Computed values

Compound	Symmetry	Method	Remark	VB₂–WB₂ mixing energy (P6/mmm endmembers as reference) [meV per atom]
B₈VW₃	P6/mmm	LDA	doubtful: it includes the strain energy of another functional's geometry	-1.760